Calculated properties

crystal  space group  functional  average volume per atom [Å^3/atom]
Li3Zn2ScS5  P3m1  r2SCAN  18
ZnZrN2  P63mc  r²SCAN+rVV10  12